Simulation summary

monoclinic ZrTe3 (space group P2_1/m); vdW-DF-cx; formation energy: -0.73 eV atom⁻¹
orthorhombic FeBe3 (space group Pmmn); r2SCAN; total magnetic moment per atom: 0.00 μB/atom
Cs3YFe2O6 (space group P-3m1); r2SCAN+U; formation energy: -1.97 eV atom⁻¹
monoclinic SbCl5 (space group C2/m); PBE+D3; total magnetic moment per atom: 0.00 μB/atom